Calculated properties

ordered Sn$_{0.25}$Si$_{0.375}$Ge$_{0.375}$ (Cm, no. 8) by CAM-B3LYP => V/N 24.3 Å3/atom
hexagonal GaInO$_{3}$ (P6$_{3}$/mmc, no. 194) by PBEsol => calculated E$_{g}$ (direct) 1.761 eV [expt.: GaInO3 (β-Ga2O3 type, C2/m): band gap 3.3 eV (approximate)]